tetragonal AgInS2(101)/tetragonal InGaSb2(100) [zincblende (110)] interface by r²SCAN+rVV10 => work of separation 0.74 J/m², shortest distance across 2.56 Å, interface dipole 0.84 eV
orthorhombic ScAlN2(010)/orthorhombic NiSi(001) interface by r²SCAN+rVV10 (remark: carriers leaked into the film; this method missed its lab check) => electronic permittivity of the film along the normal 5.23
YZn12 on Si(111) by r²SCAN with HSE06 band edges (remark: this method failed its lab check) => electron barrier 0.46 eV, hole barrier 0.66 eV
Fm-3m YSe(100) on Pm-3n V3Sb(110) by r²SCAN+rVV10 => work of separation 2.57 J/m², shortest distance across 2.45 Å, contact potential -1.09 eV